Computed values

- La7Bi2SbN2 in I4/mmm, neutral La vacancy (site 3 of 3), 24-atom cell: GGA-PBEsol density of electronic states g(E) within roughly 0.4 eV on either side of the Fermi level 0.708 states/eV per atom
- Sc5Se4Si, (100) slab, film thickness ~9 Å, {310}-oriented with respect to the parent cubic axes, S in place of the outermost Se: r2SCAN meta-GGA electron work function 2.92 eV
- Au4In5Sn3 in #160: GGA-PBEsol ΔH_f -0.23 eV per atom
- Al6AsGaP6 in #160, neutral point defect V(Al) (site 3 of 6), vs. pure elements, 42 atoms/cell: GGA-PBEsol (remark: doubtful) formation energy 4.99 eV